compound, system, method, remark, total energy referenced to the bulk rutile structure (space group P42/mnm) [meV per cation]
unsupported (100) thin film of brookite-phase TiO₂ with 2 cation layers, "hkl relative to a 9.2 Å × 5.4 Å × 5.1 Å cell, unpassivated", PBEsol on r2SCAN+rVV10 geometries, "not checked against measurements; the film left that phase as it relaxed, and what it became depends on the search; these methods wrongly put other TiO2 phases below rutile", 561.7